Calculated properties

Ca2AuBi (P4/mmm) by DFT (PBE) → enthalpy of formation -0.78 eV atom⁻¹
VMn₂B₃ (C2/c) by DFT (r2SCAN) → enthalpy of formation -0.56 eV atom⁻¹
VMoO₃ (R3c) by r²SCAN+U+rVV10 → enthalpy of formation -2.22 eV atom⁻¹
Rb₂NaAs₇ (P1) by DFT (r2SCAN) → enthalpy of formation -0.39 eV atom⁻¹
Na3Mg2MnSe6 (C2/m) by DFT (r2SCAN) → enthalpy of formation -1.11 eV atom⁻¹
Na₂S₂O₇ (sodium disulfate) (C2) by DFT (r2SCAN) → enthalpy of formation -1.70 eV atom⁻¹; vs expt.: Na2S2O7 (P-1): formation enthalpy -1925.1 kJ/mol (298 K)
K₃Br₃F₁₀ (Cmmm) by DFT (PBE) → enthalpy of formation -1.68 eV atom⁻¹
A-site-ordered perovskite Cu₃Mn₄ThO₁₂ by r²SCAN+U → enthalpy of formation -1.96 eV atom⁻¹
ordered PdIn₀.₅Ga₀.₅ (P6₃/mmc) by DFT (PBEsol) → enthalpy of formation -0.60 eV atom⁻¹
Tl₂SnCl₆ (thallium hexachlorostannate) (Fm-3m) by DFT (r2SCAN) → enthalpy of formation -1.25 eV atom⁻¹
NaPS₃ (Cc) by DFT (r2SCAN) → enthalpy of formation -0.69 eV atom⁻¹
Li5AlO4 (Pmmn) by DFT (PBE) → enthalpy of formation -2.21 eV atom⁻¹
HoCoIn5 (P4/mmm) by DFT (PBE) → enthalpy of formation -0.24 eV atom⁻¹
CaC3 (R-3m) by r²SCAN+rVV10 → enthalpy of formation -0.06 eV atom⁻¹
spinel Li₂MnCl₄ by r²SCAN+rVV10 → enthalpy of formation -1.91 eV atom⁻¹
Be5Ge3Si2N10 (Cm) by DFT (PBE) → enthalpy of formation -0.81 eV atom⁻¹
TaW2 (Cmcm) by DFT (PBE) → enthalpy of formation -0.11 eV atom⁻¹
SrZnO2 (Pnma) by DFT (r2SCAN) → enthalpy of formation -2.32 eV atom⁻¹
NaReN₂ (P6₃/mmc), spin-paired calculation by DFT (r2SCAN) → enthalpy of formation -0.49 eV atom⁻¹
Ti4MoAl5 (P4/mmm) by DFT (r2SCAN) → enthalpy of formation -0.37 eV atom⁻¹
LiAl(CN₂)₂ (C2/m) by DFT (r2SCAN) → enthalpy of formation -0.62 eV atom⁻¹
claudetite II (arsenic(III) oxide) by r²SCAN+D4 → enthalpy of formation -1.26 eV atom⁻¹; vs expt.: formation enthalpy -313 kcal/mol for As4O6, or -1.36 eV/atom (monoclinic, 298 K)
Pt3Ag3In8Al4 (P4/mmm) by DFT (r2SCAN) → enthalpy of formation -0.42 eV atom⁻¹
LuThTaO₆ (P-1) by DFT (r2SCAN) → enthalpy of formation -3.71 eV atom⁻¹
TlAgTiF₇ (P2₁) by r²SCAN+U → enthalpy of formation -2.64 eV atom⁻¹
La12Ru2Ag5 (Immm) by DFT (r2SCAN) → enthalpy of formation -0.22 eV atom⁻¹
Hf₆B₃Te₄ (R-3m) by r²SCAN+rVV10 → enthalpy of formation -0.83 eV atom⁻¹
SrLu₂PtO₅ (P42₁2) by r²SCAN+rVV10 → enthalpy of formation -2.97 eV atom⁻¹
Pd(BF₄)F₃ (P2/c) by DFT (r2SCAN) → enthalpy of formation -1.99 eV atom⁻¹
LuCdAl (P-3m1) by DFT (r2SCAN) → enthalpy of formation -0.35 eV atom⁻¹
Co4NiPt (P21/m) by DFT (r2SCAN) → enthalpy of formation -0.07 eV atom⁻¹
Cs₅InS₄ (I-4) by r²SCAN+rVV10 → enthalpy of formation -1.26 eV atom⁻¹